At the revPBE level, FeCoMn2 (space group Fm-3m, #225) shows a total magnetic moment per atom of 1.77 μB/atom. At the GGA-PBEsol level, ordered Ga0.75Al0.25N (space group Cm, #8) (-1.2% uniaxial strain parallel to [001]) shows an average volume per atom of 11.1 Å^3/atom. At the r2SCAN meta-GGA level, MnCoPd (space group I4mm, #107) shows a density of states N(E) averaged over approximately EF ± 0.4 eV of 0.801 states/eV per atom and a highest spin moment of any atom of 3.465 Bohr magnetons. At the GGA-PBE level, TiCrC (space group P3m1, #156) (lattice fixed to that of TiWC) shows a mean nearest-neighbour distance of 2.063 Å and a mean bond length between the Cr site and its 3 nearest neighbours of 2.019 Å. At the optB88-vdW level, a sheet of ZrSe2 shows an ionization energy of 5.83 eV. At the PET-OMAD-S (machine-learned potential) level, IrPt2 (space group Immm, #71) (+1% equibiaxial strain in (001)) shows an E_strain of 4.240 meV/atom and a mean in-plane stress σ∥ (positive = tensile) of 4.720 GPa. At the DFT-LDA level, wurtzite AlAs (space group P63mc) shows a calculated band gap of 1.59 eV. As measured, AlAs (phase not stated) has a band gap of 2.22 eV (77 K, indirect, excitonic gap, photoluminescence). According to DFT-LDA, ordered W0.25Mo0.75Te2 (space group Imm2, #44) (-1% equibiaxial strain in (010)) (remark: doubtful) has an electron effective mass of 0.44 mₑ.